monoclinic magnesium vanadium oxide (Mg<sub>4</sub>VO<sub>5</sub>) (C2/m), element: O / r²SCAN, with a core hole / mean O 1s binding energy with a core hole: 531.59 eV / range of the O 1s binding energies over the sites: 0.03 eV